First-principles data

Crystal; Symmetry; System; Functional; Remark; Result
B2 AlSc; Pm-3m, no. 221; -2.4% equibiaxial strain in (001); revPBE; -; "electronic DOS in a window of about ±0.2 eV centered on the Fermi energy 0.408 states/eV per atom; ⟨vF⟩ 4.376 10⁵ m/s"
Mn2GeO5; Cmc21; -; DFT (r2SCAN); -; net magnetic moment μ 1.00 μ_B/atom
rhombohedral ZnGaInO4; R3m, no. 160; (0001) biaxial strain, ε∥ = +2.4%, ε⊥ = 0; vdW-DF-cx; -; "strain energy per atom 14.70 meV/atom; average of the two in-plane principal stresses (tension taken as positive) 7.656 GPa"
Mg3CuO4; P2/m; -; DFT-PBE; -; net magnetic moment μ 0.04 μ_B/atom
Ga2Cu; P4/mmm; on the lattice of Al2Cu; DFT-PBE; -; lowest zone-centre optic mode frequency (negative when imaginary) 37.17 cm⁻¹
monoclinic SnAl4Cu4Pd; Cm, no. 8; -; DFT-PBEsol; -; ΔEf -0.29 eV/atom
BaSrTi2O6; I4mm; +1.8% shear strain between [100] and [001]; PET-OMat-S (machine-learned potential); doubtful: the cells may differ in a second way, such as a distortion that only some of them made, so their differences needn't come from the stated change; "strain energy per atom 0.049 meV/atom; tangential stress 1.133 GPa"
orthorhombic CuNi; Pmmn, no. 59; +0.75% equibiaxial strain in (001); DFT-PBEsol; -; "cell parameter a 2.499 angstrom; lattice constant b 4.108 angstrom; lattice constant c 4.272 angstrom; volumetric mass density 9.255 g/cm^3; average nearest-neighbor distance ⟨dNN⟩ 2.450 angstrom; minimum distance from Ni to its nearest neighbors 2.450 angstrom"
L12 MnPt3; -; -; CHGNet 0.3.0 (machine-learned potential); -; "polycrystalline longitudinal sound velocity 3.224 km/s; polycrystalline shear wave velocity 1.119 km/s; Debye temperature (elastic) 152.8 K"
monoclinic Na3PS2Se2; Cc, no. 9; P1-ordered; DFT-PBEsol; -; average volume per atom 22.3 Å3/atom
monoclinic TiWRe2Te8; Pm, no. 6; -; optB88-vdW; -; ΔEf -0.10 eV/atom
Bi2Se3; -; nanosheet; r2SCAN+D3(BJ); doubtful; reciprocal of the direction-averaged inverse hole effective mass 1.025 m_0